Calculated properties

r²SCAN predicts that the 193Ir nuclear gamma resonance (NGR) spectrum of rhombohedral IrRh$_2$MgO$_6$ in R3 has a Mössbauer quadrupole splitting of iridium of 4.89 mm/s, an electric field gradient V$_{zz}$ at Ir of 31.7 ×10²¹ V/m² and an EFG asymmetry parameter η at the Ir site of 0.00. r²SCAN predicts that the 193Ir Mössbauer spectrum of V7Ir in I4/mmm has a Mössbauer quadrupole splitting of iridium of 0.86 mm/s, an electric field gradient V$_{zz}$ at Ir of 5.55 ×10²¹ V/m² and an EFG asymmetry parameter η at the Ir site of 0.00. r²SCAN predicts that the 197Au nuclear gamma resonance (NGR) spectrum of monoclinic Au$_2$PdBa$_4$ in C2/m has a Mössbauer quadrupole splitting of gold of 0.04 mm/s, an electric field gradient V$_{zz}$ at Au of 0.36 ×10²¹ V/m² and an EFG asymmetry parameter η at the Au site of 0.88. r²SCAN gives the 197Au Mössbauer spectrum of Ba8Pt3Au2 in C2/m a Mössbauer quadrupole splitting of gold of 0.18 mm/s, an electric field gradient V$_{zz}$ at Au of 1.57 ×10²¹ V/m² and an EFG asymmetry parameter η at the Au site of 0.76. r²SCAN gives the 197Au Mössbauer spectrum of YAuAl3 in Pnma a Mössbauer quadrupole splitting of gold of 0.88 mm/s, an electric field gradient V$_{zz}$ at Au of 8.26 ×10²¹ V/m² and an EFG asymmetry parameter η at the Au site of 0.03. r²SCAN predicts that the 197Au nuclear gamma resonance (NGR) spectrum of orthorhombic AlAuDy in Pnma has a Mössbauer quadrupole splitting of gold of 1.25 mm/s, an electric field gradient V$_{zz}$ at Au of 10.7 ×10²¹ V/m² and an EFG asymmetry parameter η at the Au site of 0.82. r2SCAN+rVV10 predicts that the 197Au nuclear gamma resonance (NGR) spectrum of orthorhombic AuBa$_2$S$_3$ in Immm has a Mössbauer quadrupole splitting of gold of 3.51 mm/s, an electric field gradient V$_{zz}$ at Au of 31.3 ×10²¹ V/m² and an EFG asymmetry parameter η at the Au site of 0.59. r²SCAN predicts that the 193Ir nuclear gamma resonance (NGR) spectrum of rhombohedral Al$_4$IrRu$_2$Ni in R$\bar{3}$m has a Mössbauer quadrupole splitting of iridium of -0.10 mm/s, an electric field gradient V$_{zz}$ at Ir of -0.63 ×10²¹ V/m² and an EFG asymmetry parameter η at the Ir site of 0.00. r²SCAN gives the 193Ir Mössbauer spectrum of Dy3Ir4Ge13 in Pm-3n a Mössbauer quadrupole splitting of iridium of 0.89 mm/s, an electric field gradient V$_{zz}$ at Ir of 5.76 ×10²¹ V/m² and an EFG asymmetry parameter η at the Ir site of 0.00. r2SCAN+rVV10 predicts that the 197Au nuclear gamma resonance (NGR) spectrum of orthorhombic AuClF$_2$ in Pnna has a Mössbauer quadrupole splitting of gold of -1.17 mm/s, an electric field gradient V$_{zz}$ at Au of -11.0 ×10²¹ V/m² and an EFG asymmetry parameter η at the Au site of 0.03. r²SCAN gives the 193Ir nuclear gamma resonance (NGR) spectrum of tetragonal ZnIr$_2$Zr in P4/mmm a Mössbauer quadrupole splitting of iridium of 3.52 mm/s, an electric field gradient V$_{zz}$ at Ir of 22.7 ×10²¹ V/m² and an EFG asymmetry parameter η at the Ir site of 0.18. r2SCAN+rVV10 predicts that the 193Ir nuclear gamma resonance (NGR) spectrum of triclinic IrMn$_2$S$_6$ in P$\bar{1}$ has a Mössbauer quadrupole splitting of iridium of -4.19 mm/s, an electric field gradient V$_{zz}$ at Ir of -26.7 ×10²¹ V/m² and an EFG asymmetry parameter η at the Ir site of 0.35. r²SCAN gives the 193Ir Mössbauer spectrum of Ti4NiIr in P4/mmm a Mössbauer quadrupole splitting of iridium of -1.24 mm/s, an electric field gradient V$_{zz}$ at Ir of -8.03 ×10²¹ V/m² and an EFG asymmetry parameter η at the Ir site of 0.00. r²SCAN gives the 193Ir nuclear gamma resonance (NGR) spectrum of tetragonal InIr$_2$Si$_2$ in I4/mmm a Mössbauer quadrupole splitting of iridium of -3.81 mm/s, an electric field gradient V$_{zz}$ at Ir of -24.7 ×10²¹ V/m² and an EFG asymmetry parameter η at the Ir site of 0.00. r²SCAN predicts that the 197Au nuclear gamma resonance (NGR) spectrum of tetragonal AuFe$_4$Ti$_5$ in P4/mmm has a Mössbauer quadrupole splitting of gold of -1.48 mm/s, an electric field gradient V$_{zz}$ at Au of -13.9 ×10²¹ V/m² and an EFG asymmetry parameter η at the Au site of 0.00. r2SCAN+rVV10 gives the 197Au nuclear gamma resonance (NGR) spectrum of triclinic C$_{18}$H$_{14}$AuCl$_2$PSe in P$\bar{1}$ a Mössbauer quadrupole splitting of gold of 2.48 mm/s, an electric field gradient V$_{zz}$ at Au of 21.7 ×10²¹ V/m² and an EFG asymmetry parameter η at the Au site of 0.69. r²SCAN predicts that the 197Au nuclear gamma resonance (NGR) spectrum of tetragonal ZnAuY$_2$ in P4/mmm has a Mössbauer quadrupole splitting of gold of 1.20 mm/s, an electric field gradient V$_{zz}$ at Au of 11.3 ×10²¹ V/m² and an EFG asymmetry parameter η at the Au site of 0.00. r²SCAN predicts that the 193Ir Mössbauer spectrum of BaIr3Si2 in P6/mmm has a Mössbauer quadrupole splitting of iridium of 0.96 mm/s, an electric field gradient V$_{zz}$ at Ir of 6.02 ×10²¹ V/m² and an EFG asymmetry parameter η at the Ir site of 0.44. r2SCAN+rVV10 predicts that the 197Au nuclear gamma resonance (NGR) spectrum of orthorhombic NbAuK$_2$Se$_4$ in Fddd has a Mössbauer quadrupole splitting of gold of -1.41 mm/s, an electric field gradient V$_{zz}$ at Au of -13.3 ×10²¹ V/m² and an EFG asymmetry parameter η at the Au site of 0.12. r²SCAN gives the 193Ir nuclear gamma resonance (NGR) spectrum of monoclinic Ga$_3$IrY in P2$_1$/m a Mössbauer quadrupole splitting of iridium of 2.54 mm/s, an electric field gradient V$_{zz}$ at Ir of 14.8 ×10²¹ V/m² and an EFG asymmetry parameter η at the Ir site of 0.85. r²SCAN gives the 193Ir nuclear gamma resonance (NGR) spectrum of tetragonal IrBa$_2$O$_4$ in I4$_1$/acd a Mössbauer quadrupole splitting of iridium of -1.91 mm/s, an electric field gradient V$_{zz}$ at Ir of -12.4 ×10²¹ V/m² and an EFG asymmetry parameter η at the Ir site of 0.00. r²SCAN predicts that the 197Au nuclear gamma resonance (NGR) spectrum of tetragonal Au$_2$SrGe$_2$ in I4/mmm has a Mössbauer quadrupole splitting of gold of -0.35 mm/s, an electric field gradient V$_{zz}$ at Au of -3.35 ×10²¹ V/m² and an EFG asymmetry parameter η at the Au site of 0.00. r²SCAN predicts that the 193Ir nuclear gamma resonance (NGR) spectrum of tetragonal Ga$_3$Ir$_4$Sc in P4/mmm has a Mössbauer quadrupole splitting of iridium of 1.55 mm/s, an electric field gradient V$_{zz}$ at Ir of 9.91 ×10²¹ V/m² and an EFG asymmetry parameter η at the Ir site of 0.29. r2SCAN+rVV10 predicts that the Mössbauer signal from 193Ir nuclei in IrBi3S6 in P21/m, no. 11 has a Mössbauer quadrupole splitting of iridium of -1.98 mm/s, an electric field gradient V$_{zz}$ at Ir of -12.2 ×10²¹ V/m² and an EFG asymmetry parameter η at the Ir site of 0.59. r²SCAN predicts that the 193Ir nuclear gamma resonance (NGR) spectrum of triclinic IrNbTi$_3$ in P$\bar{1}$ has a Mössbauer quadrupole splitting of iridium of -1.98 mm/s, an electric field gradient V$_{zz}$ at Ir of -12.5 ×10²¹ V/m² and an EFG asymmetry parameter η at the Ir site of 0.35. r²SCAN predicts that the 197Au nuclear gamma resonance (NGR) spectrum of trigonal AuAgPt in P3m1 has a Mössbauer quadrupole splitting of gold of 0.13 mm/s, an electric field gradient V$_{zz}$ at Au of 1.26 ×10²¹ V/m² and an EFG asymmetry parameter η at the Au site of 0.00. r²SCAN predicts that the 197Au nuclear gamma resonance (NGR) spectrum of tetragonal SnAuCa$_2$ in P4/mmm has a Mössbauer quadrupole splitting of gold of 1.13 mm/s, an electric field gradient V$_{zz}$ at Au of 10.6 ×10²¹ V/m² and an EFG asymmetry parameter η at the Au site of 0.00. r²SCAN predicts that the 193Ir nuclear gamma resonance (NGR) spectrum of 6H-Ir$_2$LuBa$_3$O$_9$ has a Mössbauer quadrupole splitting of iridium of 4.93 mm/s, an electric field gradient V$_{zz}$ at Ir of 32.0 ×10²¹ V/m² and an EFG asymmetry parameter η at the Ir site of 0.00. r²SCAN gives the 197Au nuclear gamma resonance (NGR) spectrum of hexagonal Zn$_3$AuPtRhZr$_3$ in P$\bar{6}$ a Mössbauer quadrupole splitting of gold of 2.12 mm/s, an electric field gradient V$_{zz}$ at Au of 20.0 ×10²¹ V/m² and an EFG asymmetry parameter η at the Au site of 0.00. r²SCAN gives the 193Ir nuclear gamma resonance (NGR) spectrum of orthorhombic Ir$_2$FeLa$_2$ in Immm a Mössbauer quadrupole splitting of iridium of 4.92 mm/s, an electric field gradient V$_{zz}$ at Ir of 28.8 ×10²¹ V/m² and an EFG asymmetry parameter η at the Ir site of 0.82. r²SCAN predicts that the 193Ir nuclear gamma resonance (NGR) spectrum of tetragonal IrRuCo$_2$ in I$\bar{4}$m2 has a Mössbauer quadrupole splitting of iridium of -0.43 mm/s, an electric field gradient V$_{zz}$ at Ir of -2.78 ×10²¹ V/m² and an EFG asymmetry parameter η at the Ir site of 0.00. r²SCAN predicts that the 193Ir nuclear gamma resonance (NGR) spectrum of trigonal Cu$_3$Ir$_2$Ti$_4$ in P$\bar{3}$m1 has a Mössbauer quadrupole splitting of iridium of 0.96 mm/s, an electric field gradient V$_{zz}$ at Ir of 6.24 ×10²¹ V/m² and an EFG asymmetry parameter η at the Ir site of 0.07.